formula & space group & case & functional & remark & result \\
\hline
elementary step *SiH$_2$Br → *SiH$_2$ + *Br on the Si/Ti-terminated (131) facet of TiSi$_2$ (C54 structure, a < b < c) & - & - & r2SCAN+rVV10//rev-vdW-DF2 & the same calculation in rev-vdW-DF2 missed its lab check & activation barrier from the adsorbed reactant 0.03 eV \\
clean Cu(111) vs. SiOCH modelled as methylated a-SiO$_2$ with 2.8 Si-CH$_3$/nm² and 1.4 OH/nm² & - & initial uptake of bis(ethylcyclopentadienyl)ruthenium after the inhibitor (diethylamino)trimethylsilane (100 Pa; a full layer wherever it stays), under 10 Pa of precursor & transition-state theory on rev-vdW-DF2//r2SCAN+rVV10 (no better than guessing on published processes) & this method missed its lab check on sticking probabilities; first steps on ideal surfaces, not a film's selectivity; one patch of a glass that a learned potential made; the limits are for a further step that takes 1 s or no time; the slab may have a lower form; this approach missed its lab check on selectivity; uptake on Cu(111) may be too high & lower limit of log10 of the uptake rate on Cu(111) over that on SiOCH (150 °C) 21.1; lower limit of log10 of the uptake rate on Cu(111) over that on SiOCH (250 °C) 16.3; lower limit of log10 of the uptake rate on Cu(111) over that on SiOCH (350 °C) 13.6; upper limit of log10 of the uptake rate on Cu(111) over that on SiOCH (150 °C) 23.3; upper limit of log10 of the uptake rate on Cu(111) over that on SiOCH (250 °C) 18.1; upper limit of log10 of the uptake rate on Cu(111) over that on SiOCH (350 °C) 15.0 \\
a shorted capacitor of polar (Pca21) Hf0.5Zr0.5O2 (001) between Al(111) electrodes & - & 8 cation planes thick, ordered alloy, fcc Al strained to fit the film, abrupt single-domain model, polarization counted from cubic fluorite & r2SCAN+rVV10 & not checked against measurements & mean out-of-plane polar cation-anion offset in the bulk 0.29 Å \\
the aqueous cleavage of the Ge-O bond of Ge(OGeH3)(OH)2-OGeH3 (a cluster model of GeO2) by F⁻ & - & 3 further explicit waters, etchant at 1 mol/L, associative path & PBE0-D3(BJ)/SMD//B3LYP-D4 & this method missed its lab check; the change with temperature is unreliable & log10 of the Eyring rate per bond in s⁻¹ (80 °C, 1 mol/L of etchant) 0.6 \\
wurtzite Al$_{0.67}$Sc$_{0.33}$N with 4.17% Zn and 4.17% Ti on the cation sublattice & - & σ = 0, single SQS configuration, Al$_{28}$Sc$_{16}$Ti$_2$Zn$_2$N$_{48}$ & r2SCAN+rVV10 & - & effective coordination number of Al 4.0; mean bond length of Al 1.906 Å; effective coordination number of Sc 4.0; mean bond length of Sc 2.075 Å; effective coordination number of Ti 3.9; mean bond length of Ti 1.935 Å \\
MoO((CH3)3CN) adsorbed on Mo(321) & - & - & optB88-vdW//rev-vdW-DF2 & the same calculation in rev-vdW-DF2 missed its lab check & formation energy (against Mo(s), CH4(g), NH3(g), H2O(g) and H2(g)) -0.85 eV \\
hydroxylated monoclinic ZrO2(-111), with 4.5 bridging OH per nm² & - & reaction HfCp2Cl2 → Hf(C5H5)2Cl* + Cl* (HfCp2Cl2 = dichlorobis(cyclopentadienyl)hafnium), 1.33 nm² cell, gas at 10 Pa & transition-state theory on r2SCAN+rVV10 & this method missed its lab check on sticking probabilities; includes a rearrangement of the surface & Arrhenius activation energy of the reaction from the adsorbed state (250 °C) 0.10 eV; log10 of the prefactor of the reaction from the adsorbed state in s⁻¹ (250 °C) 12.3; log10 of the rate constant of the reaction from the adsorbed state in s⁻¹ (250 °C) 11.4; log10 of the forward rate per site in s⁻¹, ignoring the reverse reaction (250 °C) 4.1 \\
bare Al(111) surface & - & O atom (bonded to H and C, and to Al of the surface) of intact adsorbed EtOH, surface coverage 0.91 nm⁻² & PBEsol ΔSCF on r2SCAN+rVV10 geometries & its lab check passed, but had no case like this & core-level O 1s binding energy (from the Fermi level, calibrated to one measured line) 534.10 eV \\
amorphous mixed oxide of indium, gallium and zinc in the atomic proportions 1:2:1 & - & O atom (bonded to 1 In, 2 Ga and 1 Zn at 1.89 to 2.26 Å), quenched structure 4, no defects & LAK on r2SCAN geometries & such values missed their lab check; a learned potential made the glass & quadrupole coupling C_Q of ¹⁷O 3.73 MHz \\
InP (indium monophosphide) & F$\bar{4}$3m & shear plane (111), shear direction [11$\bar{2}$], isotropic tension held at 2 GPa, remaining stresses relaxed, with the hydrostatically expanded crystal as the stress and strain reference & RPBE & not checked against measurements; another distortion may set in much earlier & ideal shear strength (first peak of the true stress) 4.76 GPa; engineering shear strain at the peak stress 42 % \\
reaction Ir(C2H4)(Cp)* → Ir(Cp)* + C2H4* on Si-terminated IrSi(011) (axes b < a < c) & - & - & r2SCAN+rVV10//rev-vdW-DF2 & this method puts whole depositions too far uphill & reaction energy (each species adsorbed separately) -1.15 eV \\
fivefold site of GaF$_3$(01$\bar{1}$2) & - & ligand transfer F* + HCl → Cl* + HF, which hands Cl to a top Ga atom (originally bonded to 5 F), periodic surface cell, 2.01 nm² in area & rev-vdW-DF2//r2SCAN+rVV10 & r2SCAN+rVV10 missed its lab check on barriers; a higher saddle may lie on the way; no saddle was found; the ligand ends on another atom & activation barrier (from the start of the path) 0.76 eV \\
an isolated pair of neutral Sb and La atoms & - & lowest electronic state found, positive if the La end is positive & scalar-relativistic r2SCAN & - & dipole moment (2.4 Å apart) 6.66 D; dipole moment (2.6 Å apart) 7.53 D \\
elementary step Ru(PF$_2$)$_2$(PF$_3$)* + * → Ru(PF$_2$)(PF$_3$)* + PF$_2$* on Ru(0001) & - & - & rev-vdW-DF2 & this method puts whole depositions too far uphill; a ligand is bound by another atom than usual & reaction energy (each species adsorbed separately) 0.25 eV \\
wurtzite GaN with B on 25% of the cation sites & - & stress-free, one quasi-random Ga36B12N48 cell, uniform polarization reversal through the layered hexagonal structure & GGA-PBEsol & the same calculation in r2SCAN+rVV10 missed its lab check; real films switch at far lower fields & intrinsic coercive field from the path's steepest slope (forward) 30.3 MV/cm; intrinsic coercive field from the path's steepest slope (backward) 32.9 MV/cm \\
splitting of chemisorbed NbCl$_2$ into adsorbed NbCl and a chlorine adatom on Si-terminated NbSi$_2$(10$\bar{1}$2) & - & - & harmonic transition-state theory on optB88-vdW//rev-vdW-DF2 & the same calculation in rev-vdW-DF2 missed its lab check on barriers; the surface itself rearranges; the saddle has no imaginary mode on a rigid slab & log10 of the forward rate constant in s⁻¹ (200 °C) 10.2; log10 of the forward rate constant in s⁻¹ (300 °C) 10.7; log10 of the forward rate constant in s⁻¹ (400 °C) 11.2 \\